Computed values

formula  case  method  remark  result
RuH$_2$(PF$_3$) on Ru/Si-terminated RuSi(110) (CsCl prototype)  -  rev-vdW-DF2  -  d$_{min}$(Ru–Si), adsorbate Ru to surface Si 2.22 Å; shortest adsorbate-surface Ru-Ru bond length 2.67 Å; d$_{min}$(H–Ru), adsorbate H to surface Ru 1.83 Å; Ru-P bond length of the adsorbed species 2.19 Å; F-P bond length of the adsorbed species 1.58 Å; longest Ru-H bond length in the adsorbate 1.78 Å
RuO$_4$ on the bare (001) surface of TiSi$_2$ in the C54 structure  adsorbed without dissociation, 0.64/nm²  r²SCAN+rVV10  partly dissociated, with a bond stretched by over 18%; the thin slab distorts; the surface is metastable, as it has a lower form; at best metastable, as a reacted form is lower in r2SCAN+rVV10; a bond of the surface opens  d$_{min}$(Ru_ads-Si_surf) 2.25 Å; d$_{min}$(O_ads-Ti_surf) 1.73 Å; d$_{min}$(O_ads-Si_surf) 1.66 Å; largest adsorption-induced change in Ru-O bond length 0.431 Å
ruthenium acetylacetonate Ru(acac)2 on ruthenium (0001) precovered with silicon at 15.7 atoms/nm²  1.59 nm² cell, acac: acetylacetonate  rev-vdW-DF2  the search may have missed a lower arrangement of the layer  d$_{min}$(Ru–Si), adsorbate Ru to surface Si 2.30 Å; d$_{min}$(O–Si), adsorbate O to surface Si 1.69 Å; longest carbon-carbon bond length in the adsorbate 1.51 Å; longest Ru-O bond length in the adsorbate 2.30 Å; longest C-O bond length in the adsorbate 1.36 Å